First-principles data

TaNbRu$_2$Cu$_4$ [Pmm2, No. 25]
functional: MVS
density of states within about 0.2 eV of the Fermi level: 0.652 states/eV per atom

PrCoC$_2$ [Cc, No. 9]
functional: PBEsol
formation energy: -0.36 eV/atom

Co3NiAl2 [Cm]
functional: PBEsol
net magnetic moment: 0.41 μB/atom

As$_8$Te$_3$ [R$\bar{3}$m, No. 166]
functional: r2SCAN+D3(BJ)
lattice constant a: 3.882 Å
lattice constant c: 61.02 Å
density: 6.142 g/cm³
mean distance to the nearest neighbour: 2.676 Å
shortest distance from As to its first shell of neighbours: 2.558 Å
longest distance from As to its first shell of neighbours: 2.945 Å